DFT results

Compound, System, Method, Remark, Shortest bond length Ti-Si [Å], Longest bond length Ti-Si [Å], Bond length Ti-F (to the adsorbate) [Å]
bare (001) surface of C54-TiSi2, "surface Ti atom (bonded to 7 Si, and to F of the adsorbate; 0.2 Å above the adsorbate-free surface's top heavy atom; one of 2 alike) beside reacted XeF2 (split into Xe (on Ti) and 2 × F (on Ti)), surface concentration Γ = 0.64 nm⁻²", r²SCAN+rVV10, "the thin slab distorts; the surface is metastable, as it has a lower form; other products may be lower", 2.64, 2.85, 1.79